Simulation summary

Within r2SCAN, Co4Ge4Y3 (space group Immm) is found to have an Y 4d projected DOS at the Fermi level (states/eV per Y atom) of 0.56, a Co 3d projected DOS at the Fermi level (states/eV per Co atom) of 0.80, a Ge 4s projected DOS at the Fermi level (states/eV per Ge atom) of 0.016 and a Ge 4p projected DOS at the Fermi level (states/eV per Ge atom) of 0.36. Within r2SCAN, Mg6FeGa2 (space group P-62m) is found to have a Fe 3d projected DOS at the Fermi level (states/eV per Fe atom) of 0.87, a Ga 4s projected DOS at the Fermi level (states/eV per Ga atom) of 0.046 and a Ga 4p projected DOS at the Fermi level (states/eV per Ga atom) of 0.57. Within r2SCAN, MgRh2Zn (space group P4/mmm) is found to have a Rh 4d projected DOS at the Fermi level (states/eV per Rh atom) of 0.68 and a Zn 3d projected DOS at the Fermi level (states/eV per Zn atom) of 0.027. Within r2SCAN, GeNaO5Te (space group C2/c) is found to have a Ge 4s projected DOS at the Fermi level (states/eV per Ge atom) of 0.005, a Ge 4p projected DOS at the Fermi level (states/eV per Ge atom) of 0.020, a Te 5s projected DOS at the Fermi level (states/eV per Te atom) of 0.17, a Te 5p projected DOS at the Fermi level (states/eV per Te atom) of 0.025 and an O 2p projected DOS at the Fermi level (states/eV per O atom) of 0.059. SrAu3Si2 (space group C2/m) was studied in r2SCAN, where its Sr 4d projected DOS at the Fermi level (states/eV per Sr atom) equals 0.35, its Au 5d projected DOS at the Fermi level (states/eV per Au atom) equals 0.13 and its Si 3p projected DOS at the Fermi level (states/eV per Si atom) equals 0.52. As4BaCuHf2 (space group Cmcm) was studied in r2SCAN, where its Ba 5d projected DOS at the Fermi level (states/eV per Ba atom) equals 0.14, its Hf 5d projected DOS at the Fermi level (states/eV per Hf atom) equals 0.25, its Cu 3d projected DOS at the Fermi level (states/eV per Cu atom) equals 0.26, its As 4s projected DOS at the Fermi level (states/eV per As atom) equals 0.007 and its As 4p projected DOS at the Fermi level (states/eV per As atom) equals 0.36. Within r2SCAN, GeLaLi (space group P-62m) is found to have a La 5d projected DOS at the Fermi level (states/eV per La atom) of 0.023, a La 4f projected DOS at the Fermi level (states/eV per La atom) of 0.004, a Ge 4s projected DOS at the Fermi level (states/eV per Ge atom) of 0.00 and a Ge 4p projected DOS at the Fermi level (states/eV per Ge atom) of 0.021. CoFeGa2Ir2Ti2 (space group P-4m2) was studied in r2SCAN, where its Ti 3d projected DOS at the Fermi level (states/eV per Ti atom) equals 0.21, its Fe 3d projected DOS at the Fermi level (states/eV per Fe atom) equals 0.21, its Co 3d projected DOS at the Fermi level (states/eV per Co atom) equals 0.22, its Ir 5d projected DOS at the Fermi level (states/eV per Ir atom) equals 0.12, its Ga 4s projected DOS at the Fermi level (states/eV per Ga atom) equals 0.009 and its Ga 4p projected DOS at the Fermi level (states/eV per Ga atom) equals 0.095. F9FrZn3 (space group P6/mmm) was studied in r2SCAN, where its Zn 3d projected DOS at the Fermi level (states/eV per Zn atom) equals 0.50 and its F 2p projected DOS at the Fermi level (states/eV per F atom) equals 0.36. CrPdZr2 (space group P4/mmm) was studied in r2SCAN, where its Zr 4d projected DOS at the Fermi level (states/eV per Zr atom) equals 0.72, its Cr 3d projected DOS at the Fermi level (states/eV per Cr atom) equals 0.62 and its Pd 4d projected DOS at the Fermi level (states/eV per Pd atom) equals 0.22. Within r2SCAN, Al3Pt4Sc2 (space group Cmce) is found to have a Sc 3d projected DOS at the Fermi level (states/eV per Sc atom) of 0.73, a Pt 5d projected DOS at the Fermi level (states/eV per Pt atom) of 0.15 and an Al 3p projected DOS at the Fermi level (states/eV per Al atom) of 0.29. Cu2Si2Sr3 (space group C2/m) was studied in r2SCAN, where its Sr 4d projected DOS at the Fermi level (states/eV per Sr atom) equals 0.49, its Cu 3d projected DOS at the Fermi level (states/eV per Cu atom) equals 0.082 and its Si 3p projected DOS at the Fermi level (states/eV per Si atom) equals 0.68.